formula; system; theory; principal ¹⁴N hyperfine value (smallest in size) [MHz]; principal ¹⁴N hyperfine value (middle in size) [MHz]; principal ¹⁴N hyperfine value (largest in size) [MHz]; core-polarization part of the isotropic ¹⁴N hyperfine coupling [MHz]
gallium(III) nitride; (Al_Ga + Li_Ga) complex, charge -1, spin 1/2, about C1 symmetry, nucleus: N with 4 Ga at 1.95 to 1.96 Å, 2.99 Å from the atom with the most spin, the lower in isotropic coupling's size of 2 such; hybrid DFT (HSE06); 1.55; 1.58; 8.90; -2.33
aluminium nitride; (S_N + Zr_Al) complex, charge 0, spin 1, about C3v symmetry, nucleus: N with 3 Al at 1.83 to 1.87 Å and 1 Zr at 2.12 Å, 2.12 Å from the atom with the most spin, mean of 3 alike; hybrid DFT (HSE06); 1.26; -2.24; -2.50; -0.41
c-boron nitride; (Be_B + Be_B) complex, charge -1, spin 1/2, about C2v symmetry, nucleus: N with 3 B at 1.53 to 1.55 Å and 1 Be at 1.68 Å, 2.6 Å from the atom with the most spin, mean of 2 alike; hybrid DFT (HSE06); 3.08; 3.12; 22.9; -6.39
beta-trisilicon tetranitride; Ag_Si, charge 0, spin 3/2, about Cs symmetry, nucleus: N with 2 Si at 1.71 Å and 1 Ag at 2.05 Å, 3.07 Å from the atom with the most spin; hybrid DFT (HSE06); 7.29; 11.6; 28.2; -8.19
sinoite (disilicon dinitride oxide); (B_Si + N_O) complex, charge 0, spin 1, about C1 symmetry, nucleus: N with 1 B at 1.55 Å and 2 Si at 1.72 to 1.73 Å, 2.53 Å from the atom with the most spin; hybrid DFT (HSE06); 0.50; 0.64; 5.93; -1.66